DFT results

[DFT-r2SCAN] Mg₂Cd (C2/c, No. 15): theoretical density = 4.167 g cm⁻³, mean NN distance = 3.065 Å, a-axis length = 9.243 Å, lattice constant b = 5.355 Å, c-axis length = 6.111 Å, conventional unit-cell parameter β = 122.0 °
[MN12-SX] Al2BAs3 (P3m1), at 1.5 GPa: calculated band-gap energy = 1.27 eV
[DFT (LDA)] Sr₄SnSe₅ (R3̄m, No. 166): harmonic mean of the directional hole effective masses = 0.541 m₀
[SCAN0] Li₄SrP₂ (R3̄m, No. 166): calculated min. direct gap = 3.418 eV
[rev-vdW-DF2] CoPtW2P4 (P-3m1): V/N = 14.1 A^3/atom
[DFT-r2SCAN] Ni5AuSn6 (R-3), -0.75% biaxial strain in the (0001) plane: (0001) out-of-plane strain = 0.678 %
[DFT-r2SCAN] Mg₄NbBiN₆ (Cm, No. 8): mean bond length between the Nb site and its 4 nearest neighbours = 1.959 Å
[DFT-r2SCAN] Sc₆O (P3̄1m, No. 162), uniaxial [0001] strain of -4.5%, laterally clamped (remark: without LO-TO splitting): maximum zone-center phonon frequency (no LO-TO splitting) = 388 cm^-1
[LAK] Sc₄CSeS₂ (P2/m, No. 10): electronic density of states near the Fermi level (within about 0.2 eV) = 0.315 states/eV per atom
[r2SCAN+rVV10] NiWTe (P3m1, No. 156): lowest zone-center optical phonon frequency (negative if imaginary) = 110.1 cm^-1
[DFT (LDA)] KNaHOCl (Pm) (remark: doubtful: it includes the strain energy of another functional's geometry): formation energy = -1.73 eV atom⁻¹
[optB88-vdW] LaRhP (I4₁md, No. 109), ε_[110] = -2.4%, uniaxial: electronic density of states near the Fermi level (within about 0.2 eV) = 0.540 states/eV per atom, energy relative to the unstrained structure = 4.228 meV per atom, σ_uniaxial (tensile > 0) = -2.827 GPa